DFT results

Calculations on Ba3Ta6Si4O26 (#189) with the study of doping limits (r²SCAN, against HSE06's band edges) yield a p-type doping limit above the valence-band top of 1.64 eV. Calculations on Pd3Rh/Rh/Ir(111) under +1% strain at 250 °C with our DFT code (PBE) yield a d-band centre of -2.19 eV, a lowest exchange energy with the second layer of 0.48 eV, a CO adsorption energy of -1.94 eV, a M-CO stretch of atop CO of 497 cm⁻¹ and a C-O stretch of atop CO of 2020 cm⁻¹. With r²SCAN, we obtain for lithium calcium silicate (#121) a net moment of 0.00 μB per atom. With our DFT code (PBEsol), we obtain for the defect complex in GaN obtained by removing 1 N and adding 1 Mg, 2 O and 1 H (q = −2, configuration 298850) an energy from the start of 0.08 eV. With VASP (LDA), we obtain for diffused junction in Si (N_As = 4×10²⁰ cm⁻³ in a 25 nm starting layer, substrate N_B = 3×10¹⁷ cm⁻³, T_anneal = 1250 °C, t_anneal = 0.0015 s) a drive-in of 1.74 nm, a sheet resistance of 239 Ω/sq, a slope at the junction of 0.275 nm/decade and an active dopant at the surface of 22.2 10¹⁹ cm⁻³. Calculations on Ca3Mg2Sb2Te2 (#166) with r²SCAN yield a density of 4.06 g/cm³, an energy above competing phases of 4 meV/atom and a cohesive energy of 3.49 eV/atom. Calculations on HfN on 2.1 nm HfO2 and 0.5 nm SiO2, oxygen plane with 3 N with our DFT code (r²SCAN) yield a threshold voltage of -0.731 V, a log10 of the gate leakage of 0.536 A/cm² and an effective work function of 3.47 eV. With VASP (PBEsol with hybrid band edges), we obtain for BP, doped with 10^18.82 cm⁻³ Be, grown at 1100 °C with anion share 0.5 and 10^−1 bar of hydrogen, annealed at 700 °C a log10 of the holes per cm³ of 18.55, a log10 of the compensating charge per cm³ of 14.33, a log10 of the solubility per cm³ of 18.90 and a supersaturation of -0.0449 eV. Calculations on MgBe2N2 (P-3m1) with r²SCAN yield a density of 3.09 g/cm³, an energy above competing phases of -93 meV/atom and a cohesive energy of 4.99 eV/atom. With vdW-DF3-opt2, we obtain for CdAl2Te4 (#156) an energy of formation of -0.34 eV per atom. Measurements on GdSBr (monoclinic, P21/c) find a density of 5.62 g/cm³ (X-ray density). Calculations on GdSBr (#166) with r²SCAN+rVV10 yield a density of 5.23 g/cm³, an energy above competing phases of 60 meV/atom and a cohesive energy of 5.17 eV/atom. Calculations on ThIrIn (#189) with r²SCAN yield a net moment of 0.00 μB per atom. With r²SCAN+rVV10, we obtain for CsPd2Sb2 (I4/mmm) a volume of 29.3 Å³ per atom. With r²SCAN, we obtain for AcPtP (#187) a density of 11.00 g/cm³, an energy above competing phases of 8 meV/atom, a cohesive energy of 5.68 eV/atom and a states at Fermi level of 0.34 per eV per atom. With GGA-PBE, we obtain for the (221) surface of LiPt3 (#221) a surface energy of 1.56 J/m². With VASP (PBEsol), we obtain for WS2, doped with 10^19.5 cm⁻³ Nb, grown at 1000 °C with anion share 0.3 and 10^−3.5 bar of hydrogen, annealed at 425 °C (remark: hydrogen from H2 or its compound with the anion, whichever gives it the lower chemical potential; in holes, at the solubility limit) a log10 of the doping limit per cm³ of 20.57.